| Compound | Space group | Theory | Result |
|---|---|---|---|
| Sc3CrRu4 | P4/mmm | r2SCAN | nearest neighbours (Cr–Ru) 2.63 Å; nearest neighbours (Sc–Ru) 2.72 Å |
| Cs2MgGeTe4 | I-42m | r2SCAN+rVV10 | energy of formation -0.9 eV per atom |